{"compound": "orthorhombic (Pca2_1) Hf0.5Zr0.5O2(001) ferroelectric capacitor with Nb-terminated NbN(111) electrodes at zero bias", "system": "tFE = 8 cation layers, ordered cations, B1-NbN strained to the FE lattice, abrupt monodomain model, P vs. cubic fluorite", "method": "r²SCAN+rVV10", "remark": "this method missed its lab check; an electrode reconstructed; includes any change in the interface's bonding", "switching-induced shift of the electron injection barrier (P away from minus toward the electrode) [eV]": 0.65, "switching-induced shift of the electron injection barrier, extrapolated to a thick film (P away from minus toward the electrode) [eV]": 0.77, "effective screening length of the electrodes [Å]": 0.062}
{"compound": "w-Al0.67Sc0.33N(0001) capacitor (Pt(111) electrodes, shorted, V = 0)", "system": "8 cation planes thick, ordered alloy with zigzag chains of the rarer cation, fcc Pt strained to fit the film, single domain, with 1 N added for each outermost cation at its top interface, at the top electrode", "method": "TASK on r²SCAN+rVV10 geometries", "remark": "the same calculation in r2SCAN+rVV10 missed its lab check; an interface reacted; includes any change in the interface's bonding", "switching-induced shift of the electron injection barrier (P away from minus toward the electrode) [eV]": 0.58}
{"compound": "polar orthorhombic Hf0.5Zr0.5O2(111) thin film (space group Pca2_1) with iridium (111) top and bottom electrodes shorted together", "system": "8-cation-plane slab with ordered cations, fcc Ir epitaxially strained to the slab, atomically abrupt contacts, no domain walls, zero of polarization at cubic fluorite", "method": "PBEsol on r²SCAN+rVV10 geometries", "remark": "the same calculation in r2SCAN+rVV10 missed its lab check; includes any change in the interface's bonding", "switching-induced shift of the electron injection barrier (P away from minus toward the electrode) [eV]": -0.12}
{"compound": "(001)-oriented SrRuO3/P4mm-BaTiO3/SrRuO3 heterostructure with RuO2-terminated electrodes under short-circuit boundary conditions", "system": "17 cation planes thick, ending in BaO, cubic perovskite SrRuO3 strained to fit the film, abrupt single-domain model, with Sr in place of all the outermost cations at its top interface, at the top electrode", "method": "RPBE on r²SCAN+rVV10 geometries", "remark": "the same calculation in r2SCAN+rVV10 missed its lab check; sensitive to spin; a band edge may be pinned at the Fermi level; includes any change in the interface's bonding", "switching-induced shift of the electron injection barrier (P away from minus toward the electrode) [eV]": 0.74}
{"compound": "wurtzite-type Al0.67Sc0.33N(0001) capacitor with C-terminated TiC(111) electrodes at zero bias", "system": "single-domain film 8 cation planes thick, less abundant cation ordered in zigzag chains, TiC in the rock-salt structure strained to match the film", "method": "LDA on r²SCAN+rVV10 geometries", "remark": "the same calculation in r2SCAN+rVV10 missed its lab check; the electrode is strained by up to 7.1%; an electrode reconstructed; an interface reacted; a band edge is near the Fermi level in r2SCAN+rVV10, so carriers may spill into the film; includes any change in the interface's bonding", "switching-induced shift of the electron injection barrier (P away from minus toward the electrode) [eV]": 1.36}
{"compound": "MFM capacitor at 0 V (ferroelectric: tetragonal P4mm BaTiO3 (001), both electrodes: Au (001))", "system": "17 cation planes thick, ending in BaO, fcc Au strained to fit the film, abrupt single-domain model", "method": "RPBE on r²SCAN+rVV10 geometries", "remark": "the same calculation in r2SCAN+rVV10 missed its lab check; includes any change in the interface's bonding", "switching-induced shift of the electron injection barrier (P away from minus toward the electrode) [eV]": 0.48}
{"compound": "w-AlN(0001) capacitor (Mo(110) electrodes, shorted, V = 0)", "system": "12 cation layers thick, bcc Mo strained to match the film, abrupt interfaces, single domain", "method": "LDA on r²SCAN+rVV10 geometries", "remark": "the same calculation in r2SCAN+rVV10 missed its lab check; includes any change in the interface's bonding", "switching-induced shift of the electron injection barrier (P away from minus toward the electrode) [eV]": -0.58}
{"compound": "ferroelectric o-phase (Pca21) Hf0.5Zr0.5O2 (001) layer between two grounded Mo (110) contacts", "system": "8 cation planes thick, ordered alloy, bcc Mo strained to fit the film, abrupt single-domain model, polarization counted from cubic fluorite, with 1/2 F added for each outermost cation at its top interface, at the bottom electrode", "method": "TASK on r²SCAN+rVV10 geometries", "remark": "the same calculation in r2SCAN+rVV10 missed its lab check; includes any change in the interface's bonding", "switching-induced shift of the electron injection barrier (P away from minus toward the electrode) [eV]": 0.16}
{"compound": "MFM capacitor at 0 V (ferroelectric: tetragonal P4mm PbTiO3 (001), both electrodes: Pt (001))", "system": "25 cation planes thick, ending in PbO, fcc Pt strained to fit the film, abrupt single-domain model", "method": "PBEsol on r²SCAN+rVV10 geometries", "remark": "the same calculation in r2SCAN+rVV10 missed its lab check; includes any change in the interface's bonding", "switching-induced shift of the electron injection barrier (P away from minus toward the electrode) [eV]": 0.31}
{"compound": "w-AlN(0001) capacitor (Au(111) electrodes, shorted, V = 0)", "system": "8 cation layers, fcc gold pseudomorphic to the film, single ferroelectric domain, abrupt junctions", "method": "RPBE on r²SCAN+rVV10 geometries", "remark": "the same calculation in r2SCAN+rVV10 missed its lab check; the electrode is strained by up to 6.6%; includes any change in the interface's bonding", "switching-induced shift of the electron injection barrier (P away from minus toward the electrode) [eV]": 1.06}
{"compound": "polar orthorhombic Hf0.5Zr0.5O2(111) thin film (space group Pca2_1) with platinum (111) top and bottom electrodes shorted together", "system": "6-cation-plane slab with ordered cations, fcc Pt epitaxially strained to the slab, atomically abrupt contacts, no domain walls, zero of polarization at cubic fluorite", "method": "r²SCAN+rVV10", "remark": "this method missed its lab check; an electrode reconstructed; includes any change in the interface's bonding", "switching-induced shift of the electron injection barrier (P away from minus toward the electrode) [eV]": -0.01, "switching-induced shift of the electron injection barrier, extrapolated to a thick film (P away from minus toward the electrode) [eV]": -0.01, "effective screening length of the electrodes [Å]": -0.002}
{"compound": "a shorted capacitor of polar (Pca21) Hf0.5Zr0.5O2 (111) between Ru(0001) electrodes", "system": "6 cation planes thick, ordered alloy, hcp Ru strained to fit the film, abrupt single-domain model, polarization counted from cubic fluorite, with 1/2 O added and 1/2 H added for each outermost cation at its top interface, at the top electrode", "method": "TASK on r²SCAN+rVV10 geometries", "remark": "the same calculation in r2SCAN+rVV10 missed its lab check; includes any change in the interface's bonding", "switching-induced shift of the electron injection barrier (P away from minus toward the electrode) [eV]": -0.32}